Simulation summary

## amorphous In-Ga-Zn-O (In:Ga:Zn = 3:1:1), In atom (bonded to 5 O and 1 H; to 5 O without the defect; 1.99 Å from the defect) at an O vacancy holding two H (charge +2; as one H on metal and a hydroxyl; the missing O was bonded to 3 In; nearest metals In at 1.8 Å, In at 2.5 Å, In at 2.7 Å, Zn at 3.3 Å and In at 3.5 Å)
r2SCAN meta-GGA results
remark: such values missed their lab check, which had only other elements; a learned potential made the glass
¹¹⁵In NQCC (C_Q): 202 MHz
electric field gradient asymmetry parameter: 0.45

## amorphous InGaZnO₄ with a low mass density of 5.53 g cm⁻³, In atom (with a share of the trapped electrons; neighbours O at 2.12, 2.18, 2.25 and 2.41 Å; nearest metal In at 2.84 Å; 1.97 Å from the defect) at an O vacancy holding one H (charge -1; as H on metal; the missing O was bonded to 4 In; nearest metals In at 1.9 Å, In at 2.0 Å, In at 2.5 Å, In at 2.7 Å and Ga at 3.6 Å)
LAK on r2SCAN geometries results
remark: such values missed their lab check, which had only other elements; a learned potential made the glass; metals trap two of the electrons, and in HSE06 such forms are almost never as stable as charge +1; includes a lasting rearrangement of the glass
¹¹⁵In NQCC (C_Q): -273 MHz
electric field gradient asymmetry parameter: 0.84

## amorphous In-Ga-Zn oxide (In:Ga:Zn = 3:1:2), In atom (with a share of the trapped electrons; neighbours O at 2.07, 2.13, 2.27 and 2.34 Å; nearest metal In at 2.97 Å; 1.72 Å from the defect) at an O vacancy (charge 0; the missing O was bonded to 4 In; nearest metals In at 1.7 Å, In at 2.1 Å, In at 2.2 Å, In at 2.4 Å and Ga at 3.4 Å)
HSE06 on r2SCAN geometries results
remark: such values missed their lab check, which had only other elements; a learned potential made the glass; includes a lasting rearrangement of the glass; the sign means little, as η is near 1
¹¹⁵In NQCC (C_Q): -315 MHz
electric field gradient asymmetry parameter: 0.94

## amorphous In-Ga-Zn oxide (In:Ga:Zn = 4:1:1), In atom (bonded to 5 O; 3.47 Å from the defect) at interstitial H (charge +1; as a hydroxyl; nearest metals Ga at 2.4 Å, In at 2.6 Å, In at 2.6 Å, In at 2.9 Å and Ga at 3.2 Å)
r2SCAN meta-GGA results
remark: such values missed their lab check, which had only other elements; a learned potential made the glass
¹¹⁵In NQCC (C_Q): 53 MHz
electric field gradient asymmetry parameter: 0.22

## amorphous In2O3, In atom (bonded to 6 O; 2.78 Å from the defect) at interstitial H (charge +1; as a hydroxyl; nearest metals In at 2.6 Å, In at 2.8 Å, In at 2.9 Å, In at 3.2 Å and In at 3.3 Å)
HSE06 on r2SCAN geometries results
remark: such values missed their lab check, which had only other elements; a learned potential made the glass
¹¹⁵In NQCC (C_Q): -233 MHz

## amorphous In-Ga-Zn oxide (In:Ga:Zn = 10:1:1), In atom (bonded to 6 O at 2.09 to 2.37 Å), defect-free, quenched sample 1
LAK on r2SCAN geometries results
remark: such values missed their lab check, which had only other elements; a learned potential made the glass
¹¹⁵In NQCC (C_Q): -215 MHz

## amorphous In-Ga-Zn-O (In:Ga:Zn = 4:2:3), In atom (bonded to 5 O and 1 H; to 6 O without the defect; 2.27 Å from the defect) at an O vacancy holding one H (charge -1; as H on metal; the missing O was bonded to 3 In and 1 Zn; nearest metals In at 2.2 Å, In at 2.2 Å, Zn at 2.3 Å, In at 2.3 Å and Ga at 3.2 Å)
LAK on r2SCAN geometries results
remark: such values missed their lab check, which had only other elements; a learned potential made the glass; it may ionize in a larger cell; metals trap two of the electrons, and in HSE06 such forms are almost never as stable as charge +1; the sign means little, as η is near 1
¹¹⁵In NQCC (C_Q): -144 MHz

## amorphous In-Ga-Zn-O (In:Ga:Zn = 2:1:1), In atom (bonded to 5 O at 2.05 to 2.29 Å), pristine, quenched model 3
r2SCAN with semicore states results
remark: such values missed their lab check, which had only other elements; a learned potential made the glass
¹¹⁵In NQCC (C_Q): 164 MHz

## amorphous In-Zn-O with In:Zn = 5:1, In atom (bonded to 6 O; 2.49 Å from the defect) at interstitial H (charge -1; as a hydroxyl; nearest metals Zn at 2.1 Å, In at 2.5 Å, In at 2.5 Å, In at 2.6 Å and In at 3.2 Å)
HSE06 on r2SCAN geometries results
remark: such values missed their lab check, which had only other elements; a learned potential made the glass; it may ionize in a larger cell; metals trap two of the electrons, and in HSE06 such forms are almost never as stable as charge +1
¹¹⁵In NQCC (C_Q): 126 MHz

## amorphous In-Zn oxide (In:Zn = 2:1), In atom (bonded to 6 O; 3.56 Å from the defect) at an O vacancy holding two H (charge +2; as one H on metal and a hydroxyl; the missing O was bonded to 4 In; nearest metals In at 2.1 Å, In at 2.2 Å, In at 2.7 Å, In at 3.1 Å and In at 3.5 Å)
r2SCAN meta-GGA results
remark: such values missed their lab check, which had only other elements; a learned potential made the glass
¹¹⁵In NQCC (C_Q): -63 MHz
electric field gradient asymmetry parameter: 0.71

## amorphous In-Ga-Zn-O (In:Ga:Zn = 1:1:2), In atom (with a share of the trapped electrons; neighbours O at 2.10, 2.21, 2.22 and 2.64 Å; nearest metal Zn at 2.60 Å; 1.75 Å from the defect) at an O vacancy holding one H (charge -1; as H on metal; the missing O was bonded to 2 Ga and 1 Zn; nearest metals In at 1.8 Å, Zn at 2.1 Å, Ga at 2.7 Å, In at 3.0 Å and Ga at 3.1 Å)
HSE06 on r2SCAN geometries results
remark: such values missed their lab check, which had only other elements; a learned potential made the glass; it may ionize in a larger cell; metals trap two of the electrons, and in HSE06 such forms are almost never as stable as charge +1; the sign means little, as η is near 1
¹¹⁵In NQCC (C_Q): -331 MHz
electric field gradient asymmetry parameter: 0.93

## amorphous In-Ga-O with In:Ga = 3:1, In atom (bonded to 5 O; to 7 O without the defect; 3.68 Å from the defect) at interstitial H (charge -1; as H on metal; nearest metals Ga at 1.5 Å, In at 2.3 Å, In at 2.5 Å, In at 3.3 Å and Ga at 3.4 Å)
r2SCAN meta-GGA results
remark: such values missed their lab check, which had only other elements; a learned potential made the glass; usually not the lowest form at this charge; includes a lasting rearrangement of the glass
¹¹⁵In NQCC (C_Q): -264 MHz
electric field gradient asymmetry parameter: 0.20

## amorphous In-Ga-O with In:Ga = 1:2, In atom (bonded to 6 O at 2.09 to 2.28 Å), pristine, quenched model 2
LAK on r2SCAN geometries results
remark: such values missed their lab check, which had only other elements; a learned potential made the glass
¹¹⁵In NQCC (C_Q): 181 MHz